First-principles data

crystal, space group, system, theory, remark, result
HfO2, C2/m, "(001) surface, 8.1 Å film", WC, doubtful: it includes the strain energy of another functional's geometry, surface energy γ 1.4 J/m2
ScInF4, P-1, "Ga_Sc center, substitution level 1/6", DFT (r2SCAN), -, substitution energy E_sub 5.4 eV
rhombohedral barium bismuth oxide, -, "Se_O center, substitution level 1/18", HSE12s, -, calculated largest spacing between adjacent energy levels near the Fermi level 1.220 eV; calculated energy gap between occupied and unoccupied states 1.220 eV
Cd5Se3Te2, Cm, "As substituting for Te (site 1 of 2), 1 in 6", DFT (PBEsol), "doubtful: the moment doesn't fit the electron count, so bands are partly filled on this k-mesh", calculated energy gap between occupied and unoccupied states 0.000 eV
Sr4Ir2O9, P-3m1, -, hybrid DFT (HSE06), -, highest spin moment of any atom 1.190 μB
FeCoGa, I4mm, "(100) surface, slab thickness = 5.7 Å", HSE12s, doubtful, spin polarization P close to the Fermi level 7.27 %
copper(I) tetrathiophosphate (Cu3PS4), Pmn2_1, "Fe_P center, substitution level 1/4", rMS-RPBEl, -, net spin magnetic moment per cell 3 μB; highest spin moment of any atom 3.088 μB
LiLa2FeO6, R-3, "P_Li center, substitution level 1/4", r2SCAN+rVV10, "not the ground state; doubtful: the run may have ended in a false, metastable or unconverged electronic or spin state", substitution energy E_sub -2.4 eV